First-principles data

At the PBEsol level, PbCdS2 (R3m) (on the lattice of PbCdSe2) shows a calculated electronic band gap of 1.2 eV.

At the HSE06@PBE level, SrMgF4 (R-3m) shows a calculated electronic band gap of 8.1 eV.

According to r²SCAN, NiCu3 (Cmmm) (under 6 GPa pressure) has a calculated electronic band gap of 0.0 eV. In experiments on Cu0.75Ni0.25 (alloy, Fm-3m) at ambient pressure, the band gap is 0 eV (metallic, no gap).

According to HSE06@PBE, In3AlGa2P6 (P31m) (+2% biaxial strain in the (0001) plane, other dimensions held) has a calculated electronic band gap of 1.5 eV.

According to PBEsol, InScO3 (R3c) (under 20 GPa pressure) has a calculated electronic band gap of 3.3 eV.

At the PBEsol level, PbZnSSe (R3m) (at the lattice parameters of PbSnSSe) shows a calculated electronic band gap of 0.5 eV.

At the PBEsol level, Sr2PbNbO6 (I4/m) shows a calculated electronic band gap of 0.0 eV.

At the PBE level, MgZnO2 (Cmmm) shows a calculated electronic band gap of 2.0 eV. When Mg0.5Zn0.5O (alloy) is measured, the band gap is 4.5 eV (film).

According to HSE06@PBE, wurtzite boron nitride (+2% (11-20) biaxial strain, out-of-plane dimension fixed) has a calculated electronic band gap of 6.5 eV. Measurements on unstrained BN (h-BN, P63/mmc) find a band gap of 5.97 eV (approximate).

At the PBE level, In3Ga5Sb8 (Pm) shows a calculated electronic band gap of 0.0 eV.

At the HSE06@PBE level, YTaO4 (P-4m2) (at 2.5 GPa) shows a calculated electronic band gap of 4.4 eV. Experiment gives YTaO4 (phase not stated) at ambient pressure an optical gap of 5.2 eV (luminescence excitation spectrum).

At the HSE06 level, TlAlH4 (I4/mcm) (+1.5% biaxial strain in the (001) plane) shows a calculated electronic band gap of 0.7 eV.

At the PBE+D4 level, ordered Cd0.5Zn0.5S (P3m1) shows a calculated electronic band gap of 1.4 eV.

According to HSE06, zinc-blende tin monosulfide has a calculated electronic band gap of 0.4 eV. Measurements on SnS (herzenbergite, Pnma) find a band gap of 1.1 eV (indirect).

At the HSE06 level, Ag3VO4 (P-1) (+1% biaxial strain in the (001) plane) shows a calculated electronic band gap of 2.1 eV.

At the PW91 level, rock-salt YSe (Fm-3m) (at 2 GPa) shows a calculated electronic band gap of 0.0 eV. In the lab, YSe (Fm-3m) at ambient pressure shows a band gap of 0 eV (a metal, no gap).